DFT results

formula; case; functional; remark; result
aqueous-phase hydrolysis of the Mo-O linkage by H3O⁺ in the MoO2(OH)-OMoO2OH cluster representing MoO3; no further explicit waters, etchant at 1 mol/L, hydrolysis; ωB97M-V/SMD//B3LYP-D4; "this method missed its lab check; includes the metal's uptake of water; the metal may hold too few waters; with so few waters the separated reactants lie too high, so the etchant seems too reactive; forms with a further bridge, which can be much lower, were left out"; "electronic energy of the reactant complex relative to the separated reactants -46.0 kJ/mol; electronic energy of the transition state relative to the separated reactants (Mo-O breaks) -0.7 kJ/mol; electronic energy of the product complex relative to the separated reactants 0.9 kJ/mol"
the aqueous cleavage of the Zn-Se bond of Zn(OH)(H2O)2-SeH (a cluster model of ZnSe) by HCl; 3 further explicit waters, etchant at 1 mol/L, its parts already together, a path on which the metal first binds the new group; ωB97M-V/SMD//B3LYP-D4; "this method missed its lab check; includes the metal's uptake of water; the metal may hold too few waters"; "electronic energy of the reactant complex relative to the separated reactants -131.2 kJ/mol; electronic energy of the first transition state relative to the separated reactants (Zn-Cl forms) -124.7 kJ/mol; electronic energy of the intermediate relative to the separated reactants (with the bond whole and a new group other than water on the metal) -153.7 kJ/mol; electronic energy of the second transition state relative to the separated reactants (Zn-Se breaks) -97.2 kJ/mol; electronic energy of the product complex relative to the separated reactants -107.4 kJ/mol"
the aqueous cleavage of the Si-O bond of SiH2(GeH3)-OH (a cluster model of SiGe) by water (helped by H3PO4); 3 further explicit waters, etchant at 1 mol/L, associative path; ωB97M-V/SMD//B3LYP-D4; this method missed its lab check; "electronic energy of the reactant complex relative to the separated reactants -39.6 kJ/mol; electronic energy of the first transition state relative to the separated reactants (Si-O forms and H transfer) 2.7 kJ/mol; electronic energy of the intermediate relative to the separated reactants (adduct) -7.1 kJ/mol; electronic energy of the second transition state relative to the separated reactants (Si-O breaks and H transfer) -1.5 kJ/mol; electronic energy of the product complex relative to the separated reactants -40.4 kJ/mol"
aqueous oxidation of the Si(OH)-Si back bond at a corner site of an H-capped Si10 cluster modelling silicon (111), by H2O2 with NH3; extra explicit H2O: 3, etchant: 1 M and preassociated, oxidation: multistep; ωB97M-V/SMD//B3LYP-D4; this method missed its lab check; "electronic energy of the reactant complex relative to the separated reactants -47.4 kJ/mol; electronic energy of the first transition state relative to the separated reactants (Si-O forms) -22.5 kJ/mol; electronic energy of the first intermediate relative to the separated reactants (adduct) -43.7 kJ/mol; electronic energy of the second intermediate relative to the separated reactants (with the bond broken and a new group on the center) -8.0 kJ/mol; electronic energy of the product complex relative to the separated reactants -550.6 kJ/mol"
water-induced Si–O bond scission in aqueous Si(OSiH3)2(OH)-OH (a molecular model of SiO2); 3 additional explicit water molecules, pure water, associative mechanism; ωB97M-V/SMD//B3LYP-D4; this method missed its lab check; "electronic energy of the reactant complex relative to the separated reactants -41.1 kJ/mol; electronic energy of the first transition state relative to the separated reactants (Si-O forms) -7.4 kJ/mol; electronic energy of the first intermediate relative to the separated reactants (adduct) -9.3 kJ/mol; electronic energy of the second transition state relative to the separated reactants (2 H transfers) 22.0 kJ/mol; electronic energy of the second intermediate relative to the separated reactants (adduct) 18.9 kJ/mol; electronic energy of the third transition state relative to the separated reactants (H transfer) 19.9 kJ/mol"
aqueous cleavage of the Si-Ge bond of SiH2-Ge on an edge of a ten-atom cage cut from silicon and capped with H, as on a (100) face, with Si elsewhere (a cluster model of SiGe) by HF; plus 3 explicit H2O, etchant conc. 1 M, proceeding associatively; ωB97M-V/SMD//B3LYP-D4; this method missed its lab check; "electronic energy of the reactant complex relative to the separated reactants -23.0 kJ/mol; electronic energy of the first transition state relative to the separated reactants (Si-F forms and H transfer) 29.6 kJ/mol; electronic energy of the first intermediate relative to the separated reactants (adduct) 14.7 kJ/mol; electronic energy of the second intermediate relative to the separated reactants (with the bond broken and a new group on the center) 26.7 kJ/mol; electronic energy of the third transition state relative to the separated reactants (2 H transfers) 38.7 kJ/mol; electronic energy of the product complex relative to the separated reactants -68.8 kJ/mol"
Si–H bond rupture in aqueous medium with F⁻ as the etching species (SiGe represented by the cluster SiH(GeH3)(OH)–H); plus 3 explicit H2O, etchant conc. 1 M, proceeding associatively; ωB97M-V/SMD//B3LYP-D4; this method missed its lab check; "electronic energy of the reactant complex relative to the separated reactants -45.7 kJ/mol; electronic energy of the first intermediate relative to the separated reactants (adduct) -41.3 kJ/mol; electronic energy of the second intermediate relative to the separated reactants (with the bond broken and a new group on the center) 23.1 kJ/mol; electronic energy of the third transition state relative to the separated reactants (2 H transfers) 34.0 kJ/mol; electronic energy of the product complex relative to the separated reactants -85.9 kJ/mol"
the aqueous cleavage of the Si-Si bond of SiH2(SiH3)-SiH3 (a cluster model of silicon) by HF2⁻; 4 further explicit waters, etchant at 1 mol/L, associative path; ωB97M-V/SMD//B3LYP-D4; this method missed its lab check; "electronic energy of the reactant complex relative to the separated reactants -16.3 kJ/mol; electronic energy of the first transition state relative to the separated reactants (Si-F forms and 2 H transfers) 16.1 kJ/mol; electronic energy of the intermediate relative to the separated reactants (adduct) 8.2 kJ/mol; electronic energy of the second transition state relative to the separated reactants (Si-Si breaks and 2 H transfers) 60.9 kJ/mol; electronic energy of the product complex relative to the separated reactants -111.6 kJ/mol"